According to HSE06 with spin–orbit coupling, electrons in Mg5TeSe4 (space group I-4m2) has a thermopower S with 1e+18 carriers/cm³ at 900 K of -441 μV K⁻¹, a thermopower S with 1e+19 carriers/cm³ at 900 K of -248 μV K⁻¹ and a thermopower S with 1e+20 carriers/cm³ at 900 K of -90 μV K⁻¹.
At the r²SCAN with spin–orbit coupling level, BaYSe2F (space group P4/mmm, #123) shows a S (undoped, τ ∝ 1/DOS, 900 K) of -633 μV K⁻¹.
According to r2SCAN, MgSnTeO6 (space group P-31c, #163) (at 300 K) has a phonon frequency at 50% of cumulative κ_lat (grain size 100 nm) of 103 cm-1 and a phonon frequency at 90% of cumulative κ_lat (grain size 100 nm) of 257 cm-1.
According to r2SCAN, scheelite-type CaCrO4 (at 300 K) has a median phonon MFP for thermal transport of 7.9 nm, a median group velocity v_g of the heat carriers of 2.9 km s⁻¹ and a median τ of heat-carrying phonons of 2.8 ps.
According to HSE06 with spin–orbit coupling, conduction electrons in copper aluminum zirconium sulfide CuAlZrS4 (space group Imma, #74) has a thermopower S with 1e+18 carriers/cm³ at 900 K of -454 μV K⁻¹, a thermopower S with 1e+19 carriers/cm³ at 900 K of -331 μV K⁻¹ and a thermopower S with 1e+20 carriers/cm³ at 900 K of -166 μV K⁻¹.
At the r²SCAN+rVV10 level, the barium strontium telluride BaSr4Te5 (space group I4/mmm, #139) (at 600 K) shows a median phonon MFP for thermal transport of 13 nm, a median group velocity v_g of the heat carriers of 1.7 km s⁻¹ and a median τ of heat-carrying phonons of 6.8 ps.
According to r²SCAN+U, MgMnTeO6 (space group P-31c, #163) has a one-dimensional rms displacement of Mg atoms at 0 K of 0.054 Å, a one-dimensional rms displacement of Mn atoms at 0 K of 0.034 Å, a one-dimensional rms displacement of Te atoms at 0 K of 0.028 Å and a one-dimensional rms displacement of O atoms at 0 K of 0.051 Å.
At the HSE06 with spin–orbit coupling level, electrons in Ba2PdHfO6 (space group Fm-3m) shows a thermopower S with 1e+18 carriers/cm³ at 300 K of -657 μV K⁻¹, a thermopower S with 1e+19 carriers/cm³ at 300 K of -459 μV K⁻¹, a thermopower S with 1e+20 carriers/cm³ at 300 K of -264 μV K⁻¹ and a thermopower S with 1e+21 carriers/cm³ at 300 K of -95 μV K⁻¹.